Calculated properties

Task: estimate the PET-OMAD-S (machine-learned potential) result for HfTiCN in Cm (+1.5% axial strain along [010] at fixed cross-section).
Answer: energy difference ΔE with respect to the unstrained lattice 3.425 meV per atom and uniaxial stress (tension positive) 6.707 GPa